crystal & space group & case & functional & remark & result \\
\hline
Sn3S2Se4 & Cm & sheet, 1 layer & LDA & - & cleaving energy 0.22 J/m^2 \\
PbBrI & P3m1 & sheet, 3 layers & rev-vdW-DF2 & doubtful & electron affinity χ 4.05 eV \\
Sn$_{3}$PbS$_{4}$ & Pm$\bar{3}$m & - & PBEsol & - & B$_{0}$ 63 GPa \\
Bh-ordered CoPt & - & (11$\bar{2}$0) surface plane, film 8.0 angstroms in thickness & LDA & - & magnetic moment 1.13 Bohr magnetons per atom \\
La$_{2}$GaAlO$_{6}$ & I4/m & - & revPBE+D3(BJ) & - & hole effective mass (harmonic mean over directions) 1.218 m_e \\
In$_{2}$SbI & P6$_{3}$mc & two-dimensional (2D) nanosheet, layer count 3 & r²SCAN+D3(BJ) & - & avg. NN distance r$_{NN}$ 2.921 Å; vertical height h between the lowest and highest atoms 23.43 Å; average layer spacing d$_{avg}$ 8.944 Å \\
AuCu$_{2}$Bi$_{3}$ & P$\bar{3}$m1 & - & PBEsol & - & near-Fermi-level density of states (DOS, window half-width ≈ 0.4 eV) 0.440 states/eV per atom \\
Cu$_{2}$Al$_{3}$ & - & (0001)-cut slab, film thickness ~10 Å & PBEsol & doubtful & near-Fermi-level density of states (DOS, window half-width ≈ 0.2 eV) 0.475 states/eV per atom \\
Au$_{2}$P$_{3}$ & C2/m & - & PBEsol+D3(BJ) & - & computed ε(lowest unoccupied) − ε(highest occupied) 0.000 eV \\
2H-SiC & P63mc & P substituting for C, 1 in 24 & r²SCAN & - & lattice parameter a 3.097 Å; c-axis length 5.095 Å; average of the 4 shortest interatomic distances from the doping site 2.158 Å; ΔV/V (per-atom volumes) 2.400 % \\
chalcopyrite silver indium selenide & - & (110) surface plane, film 6.6 angstroms in thickness & PBEsol & - & electron affinity χ 4.13 eV \\
Sb$_{2}$S$_{2}$BrI & Pmn2$_{1}$ & two-dimensional (2D) nanosheet, layer count 2 & LDA & - & electron affinity χ 4.33 eV \\
β-sodium disulfide & - & (11$\bar{2}$0) surface plane, film 11.2 angstroms in thickness & r²SCAN & - & surface energy 0.47 J/m^2 \\
WMo$_{3}$Se$_{3}$S$_{3}$Te$_{2}$ & Pm & - & optB88-vdW & - & conduction-band effective mass 0.70 m_e \\
Sb2Te3 & Immm & (010) surface, 12.5 Å film & PBEsol & - & surface energy 0.24 J/m^2 \\
ordered AlP$_{0.5}$As$_{0.5}$ & R3m & - & rSCAN & - & computed lowest direct bandgap 2.581 eV \\
TaCu & R$\bar{3}$m & (11$\bar{2}$0) surface plane, film 8.4 angstroms in thickness & PBE & - & surface energy 1.90 J/m^2 \\
Bi$_{5}$SbSe$_{6}$ & P3m1 & - & PBE+D3(BJ) & - & lattice parameter a 4.189 Å; c-axis length 22.60 Å \\
ordered Cd$_{0.5}$Hg$_{0.5}$Te & P3m1 & (11$\bar{2}$0) surface plane, film 9.2 angstroms in thickness & PBEsol & - & ionization potential (IP) 5.22 eV \\
LiOH (lithium hydroxide) & P4/nmm & two-dimensional (2D) nanosheet, 1 monolayer & PBE+D3(BJ) & - & electron affinity χ 1.17 eV \\
PbSbAsO$_{6}$ & P312 & - & PBEsol & - & cell volume per atom 13.7 Å³/atom \\
Al$_{2}$NP & P3m1 & (11$\bar{2}$0) surface plane, film 3.5 angstroms in thickness & PBE+D3(BJ) & - & computed bandgap 2.64 eV \\
PtNi2 & - & (001) film, about 12 Å thick ({110} on the underlying cubic axes), with Cu for the outermost Ni & r²SCAN & - & near-Fermi-level density of states (DOS, window half-width ≈ 0.2 eV) 0.952 states/eV per atom; degree of spin polarisation around E$_{F}$ -63.00 %; largest local magnetic moment (spin contribution) 0.893 Bohr magnetons \\
PtPdSi$_{2}$ & Pmn2$_{1}$ & (100) surface plane, film 7.1 angstroms in thickness & MACE-MPA-0 (machine-learned potential) & - & surface energy 1.43 J/m^2 \\